Simulation summary

1. LaIrZn (P-62m): MS2 (remark: doubtful: it includes the strain energy of another functional's geometry) E<sub>form</sub> -0.52 eV atom⁻¹